Calculated properties

formula; space group; functional; remark; result
Ca6O8Ru; Fm-3m, no. 225; DFT-r2SCAN; -; "B/G ratio 1.60; longitudinal sound velocity vL 7.48 km s⁻¹; sound velocity vT (shear mode) 4.36 km s⁻¹; average acoustic velocity 4.84 km s⁻¹; TD 598 K; minimum lattice thermal conductivity 1.6 W/m-K"
C4H13Cl2N5O2; C2/c, no. 15; r²SCAN+rVV10; -; "main component Vzz of the EFG tensor at O -12.7 ×10²¹ V/m²; electric field gradient asymmetry η at the oxygen nucleus 0.89; magnitude of CQ(O) 7.88 MHz; highest zero-field quadrupole resonance frequency of the O nuclei 2.12 MHz; main component Vzz of the EFG tensor at Cl -1.27 ×10²¹ V/m²; electric field gradient asymmetry η at the chlorine nucleus 0.65"
Mg2Au5; C2/c; DFT-r2SCAN; -; "avg. Bader vol. (Mg) 5.6 Å³; avg. Bader vol. (Au) 22.2 Å³"
Pu3Si2; P2_1/c, no. 14; DFT-r2SCAN; -; "average partial charge on plutonium by Bader partitioning 0.86 e; average partial charge on silicon by Bader partitioning -1.29 e"
AgCTiZr2; P4/mmm, no. 123; DFT-r2SCAN; metallic, and in good metals electrons carry most of the heat; "B/G ratio 1.55; longitudinal sound velocity vL 6.41 km s⁻¹; sound velocity vT (shear mode) 3.78 km s⁻¹; average acoustic velocity 4.19 km s⁻¹; TD 482 K; minimum lattice thermal conductivity 1.2 W/m-K"
NRhSr2; P4/mmm, no. 123; r²SCAN+rVV10; -; "interband imaginary permittivity ε″ at 0.5 eV 16; interband imaginary permittivity ε″ at 0.75 eV 13; interband imaginary permittivity ε″ at 1 eV 16; interband imaginary permittivity ε″ at 1.25 eV 7.7; interband imaginary permittivity ε″ at 1.5 eV 5.5; interband imaginary permittivity ε″ at 2 eV 7.0"
Pa3Rb2Se8Tl; Cm, no. 8; r²SCAN+rVV10; -; mean atomic volume 35.0 Å3/atom
KZn2Cl5; P21/m; r²SCAN+rVV10; -; "magnitude of CQ(Zn) 16.0 MHz; highest zero-field quadrupole resonance frequency of the Zn nuclei 4.57 MHz"
VPO4·H2O; C2/c, no. 15; r²SCAN+U; -; mean atomic volume 9.7 Å3/atom
AgGa6Sc; Cmmm, no. 65; DFT-r2SCAN; -; electronic DOS at the Fermi energy 0.38 per eV per atom
Ca6AuSb2; P-62m; r²SCAN+rVV10; -; "number of electrons in occupied 5d states per Au atom 9.8; occupied Au 5d band center relative to the Fermi level -4.46 eV; number of electrons in occupied 5s states per Sb atom 1.8; occupied Sb 5s band center relative to the Fermi level -9.36 eV; number of electrons in occupied 5p states per Sb atom 5.0; occupied Sb 5p band center relative to the Fermi level -2.53 eV"
HfNa2Se3; C2/m, no. 12; DFT-r2SCAN; -; "avg. Bader vol. (Na) 9.4 Å³; avg. Bader vol. (Hf) 13.4 Å³; avg. Bader vol. (Se) 36.6 Å³"